DFT results

[r2SCAN molecular dynamics] F-modified a-InGaZnO4 (O → 2 F, 7.7 per nm²), initially bare, recoil ejection of InF from the surface, kick along the outward normal to the group InF as a whole with ligands that it shared with its neighbours, which has 2 In-O, 3 In-F and 1 F-Zn bonds to the surface and whose In lies 1.78 Å below the highest atom, 1.16 nm² cell at 0 K, one trajectory after a recoil of 9.486 eV (remark: may be off, as the trajectory didn't conserve energy well; a learned potential made the glass): angle of its flight from the normal (as the InF3 comes clear) = 24 degrees, kinetic energy of its lateral motion (as the InF3 comes clear) = 0.10 eV, kinetic energy of its rotation and vibration (as the InF3 comes clear) = 0.74 eV, kinetic energy of the slab (as the InF3 comes clear) = 1.33 eV, largest displacement in the slab (as the InF3 comes clear) = 0.84 Å
[r2SCAN molecular dynamics] initially clean m-HfO2(-111) carrying 0.8 added HCl per nm², recoil ejection of HfCl from the surface, Hf at z_top − 1.82 Å (z_top = highest atom), HfCl kicked as one unit along the outward normal with its shared ligands, bonded to the surface via 6 Hf-O and 2 Cl-Hf, A = 1.31 nm², T = 0 K, 22.91 eV recoil, single trajectory: angle of its flight from the normal (as the HfClO2 comes clear) = 34 degrees, kinetic energy of its lateral motion (as the HfClO2 comes clear) = 0.85 eV, kinetic energy of its rotation and vibration (as the HfClO2 comes clear) = 2.97 eV, kinetic energy of the slab (as the HfClO2 comes clear) = 2.13 eV, largest displacement in the slab (as the HfClO2 comes clear) = 0.81 Å